First-principles data

According to r²SCAN+rVV10, hexagonal BaAgP(0001) on top of cubic calcium fluoride (111) has an interfacial work of separation of 0.239 J/m2, a shortest interfacial contact distance of 2.82 angstrom and an interfacial dipole shift of 0.702 eV.

At the r²SCAN with HSE06 band edges level, zirconia with a MoZr metal gate (remark: a learned potential made the glass; doubtful) shows a p-type Schottky barrier height of 4.11 eV.

According to r²SCAN+rVV10 with HSE06 band edges, molybdenum disulfide monolayer in contact with platinum(110) (remark: this method failed a lab check: a barrier's change between two contacts, against spectra) has an n-type Schottky barrier height of 0.871 eV and a p-type Schottky barrier height of 1.21 eV.

According to HSE06+SOC, the Zn0.875Mg0.125O/Zn0.75Cd0.25O interface (substrate: Zn0.875Mg0.125O(10−10)) (remark: this method failed a lab check: barrier for holes) has a hole barrier from the first layer into the second layer of -0.165 eV.

At the r²SCAN+rVV10 level, tetragonal pentatungsten trisilicide (101) on top of chalcopyrite CuBS2(101) shows a shortest interfacial contact distance of 2.33 angstrom and an interfacial dipole shift of 0.0903 eV.

According to r²SCAN+rVV10, MoSTe on InSe has an interlayer adhesion energy of 14.3 meV/Å², a vertical distance between the layers of 3.74 angstrom and a dipole-induced potential step at the interface of -0.0886 eV.

According to r²SCAN+rVV10, rhombohedral zinc metatitanate (0001) on top of hexagonal molybdenum diselenide (0001) has an interfacial work of separation of 0.475 J/m2, a shortest interfacial contact distance of 2.83 angstrom and an interfacial dipole shift of 0.552 eV.

At the r²SCAN+rVV10 level, orthorhombic copper monotelluride (001) on top of matlockite-type lead fluorobromide (001) shows a shortest interfacial contact distance of 3.83 angstrom and an interfacial dipole shift of -0.269 eV.

At the r²SCAN+rVV10 with HSE06 band edges level, P-4m2 InGaSb2(001) [zincblende (100)] on P21/c TaON(11-1) shows a hole barrier from the film into the substrate of 3.15 eV and an electron barrier from the substrate into the film of 0.184 eV.

According to r²SCAN+rVV10, cubic TiW(111) [bcc (111)] on top of trigonal CaMg2Sb2(0001), coincidence cell 4 (remark: this method failed a lab check: work of separation) has an interfacial work of separation of 2.29 J/m2.

According to r²SCAN+rVV10, C-type dysprosium oxide (110) on top of cubic zinc sulfide (110) has an interfacial work of separation of 1.47 J/m2, a shortest interfacial contact distance of 1.94 angstrom and an interfacial dipole shift of -2.42 eV.

According to DFT-r2SCAN, alumina with a Hf3Mn metal gate (remark: a learned potential made the glass; this method failed a lab check: effective work function on HfO₂) has a metal gate effective work function of 3.76 eV.

At the r²SCAN+rVV10 level, P-3m1 SrMg2As2(0001) on P63/mmc BN(0001) shows an interfacial work of separation of 0.361 J/m2, a shortest interfacial contact distance of 2.88 angstrom and an interfacial dipole shift of 0.878 eV.

At the r²SCAN+rVV10 level, Pm-3m BaMoO3(100) on I4/mmm SrO2(001) (remark: this method failed a lab check: work of separation) shows an interfacial work of separation of 3.31 J/m2.

At the r²SCAN+rVV10 with HSE06 band edges level, a tetragonal praseodymium oxyiodide (001)/rhombohedral RbNdS2(10-11) stack, coincidence cell 2 (remark: 4f levels left out) shows a hole barrier from the film into the substrate of -1.33 eV and an electron barrier from the substrate into the film of -0.0841 eV.

At the r²SCAN+rVV10 with HSE06 band edges level, the fcc gold(111)/trigonal CaMg2As2(0001) interface (remark: this method failed a lab check: a barrier's change between two metals on one substrate) shows an n-type Schottky barrier height of 1.28 eV and a p-type Schottky barrier height of 0.566 eV.